{"compound": "Cs₂Hg₂S₃", "space_group": "C2/m", "method": "PET-OMAD-S (machine-learned potential)", "bulk modulus K [GPa]": 23}
{"compound": "CsGeSb", "space_group": "P6₃mc", "method": "DFT-r2SCAN", "bulk modulus K [GPa]": 27}
{"compound": "MgCd2SSe2", "space_group": "Cm", "method": "DFT-r2SCAN", "bulk modulus K [GPa]": 54}
{"compound": "Na₂MgSnCl₆", "space_group": "R3", "method": "DFT-PBEsol", "bulk modulus K [GPa]": 30}
{"compound": "InAl₃BP₅", "space_group": "R3m", "method": "GFN1-xTB (tight binding)", "bulk modulus K [GPa]": 80}
{"compound": "Cr₃Sn", "space_group": "Pm3̄n", "method": "DFT (LDA)", "bulk modulus K [GPa]": 233}
{"compound": "CrMnIrNi", "space_group": "Pmmm", "method": "DFT-PBEsol", "remark": "not the ground state; doubtful", "bulk modulus K [GPa]": 308}
{"compound": "ScMn2Al4", "space_group": "I4/mmm", "method": "DFT-PBEsol", "bulk modulus K [GPa]": 116}
{"compound": "Mg4La4Li3CdIn4", "space_group": "P-43m", "method": "PET-OMat-S (machine-learned potential)", "bulk modulus K [GPa]": 42}
{"compound": "YAlCO", "space_group": "R3̄m", "method": "SevenNet-0 (machine-learned potential)", "bulk modulus K [GPa]": 146}
{"compound": "Mn₄TaNbO₉", "space_group": "P3c1", "method": "PET-OMat-S (machine-learned potential)", "bulk modulus K [GPa]": 139}
{"compound": "FePd₈", "space_group": "I4/mmm", "method": "EAM (force field)", "bulk modulus K [GPa]": 198}
{"compound": "LiAg₂TaSe₄", "space_group": "P4̄2m", "method": "DFT-PBEsol", "bulk modulus K [GPa]": 18}
{"compound": "Ni₉GeSb₂", "space_group": "P4/mmm", "method": "DFT-PBEsol", "bulk modulus K [GPa]": 201}
{"compound": "Pd5GeP", "space_group": "P4/mmm", "system": "on the lattice of Pd5SnP", "method": "DFT-PBEsol", "bulk modulus K [GPa]": 146}
{"compound": "Co₂Cu₂Ni", "space_group": "P1̄", "system": "P1̄ ordered phase, 61% dissimilar pairs", "method": "DFT-r2SCAN", "bulk modulus K [GPa]": 183}
{"compound": "Ni₂AuAgIn₄", "space_group": "P2/m", "method": "DFT-PBEsol", "bulk modulus K [GPa]": 94}
{"compound": "PdPtAuZn", "space_group": "I4/mmm", "method": "DFT-PBEsol", "bulk modulus K [GPa]": 196}
{"compound": "Hf₂SnS₂Se₄", "space_group": "P3m1", "method": "PET-OMat-S+D3(BJ) (machine-learned potential)", "bulk modulus K [GPa]": 40}
{"compound": "V₅Tl", "space_group": "Cmmm", "method": "DFT-r2SCAN", "bulk modulus K [GPa]": 170}
{"compound": "PtNi₂Ge₄", "space_group": "R3̄m", "method": "PET-OMat-S (machine-learned potential)", "bulk modulus K [GPa]": 124}
{"compound": "MgAl2Se2S2", "space_group": "C2", "method": "MACE-MPA-0+D3(BJ) (machine-learned potential)", "bulk modulus K [GPa]": 49}
{"compound": "LaPt", "space_group": "P6₃/mmc", "method": "DFT-HSE06", "bulk modulus K [GPa]": 86}
{"compound": "AgCd2InS4", "space_group": "I-42m", "method": "DFT-r2SCAN", "bulk modulus K [GPa]": 60}